{"formula": "dissociative electron attachment to gas-phase InBr3(CO) producing InBr3⁻ and CO", "xc": "CCSD(T)//ωB97X-D3(BJ)", "remark": "not checked against measurements", "thermochemical threshold energy at 0 K [eV]": -2.13}
{"formula": "gas-phase dissociative ionization e⁻ + MoO2Cl2(NHMe2) → MoOCl2(NHMe2)⁺ + O + 2 e⁻", "xc": "PBE0-D3(BJ)//ωB97X-D3(BJ)", "remark": "not checked against measurements", "thermochemical threshold energy at 0 K [eV]": 12.55}
{"formula": "electron-impact ion-pair formation from gas-phase GaH2(PH3) giving GaH(PH3)⁺ and H⁻", "xc": "r²SCAN-D4//ωB97X-D3(BJ)", "remark": "not checked against measurements", "thermochemical threshold energy at 0 K [eV]": 8.63}
{"formula": "the gas-phase dissociative ionization e⁻ + AsFCl → AsCl⁺ + F + 2 e⁻", "xc": "CCSD(T)//ωB97X-D3(BJ)", "remark": "not checked against measurements", "thermochemical threshold energy at 0 K [eV]": 13.29}